Calculations on C10H10ClNO3 (P21) with r2SCAN+rVV10 shifted to the HSE06 gap yield a refractive index at 589 nm (at 38° from a) of 1.67, a refractive index at 589 nm (along b) of 1.70 and a refractive index at 589 nm (at 38° from c) of 1.94.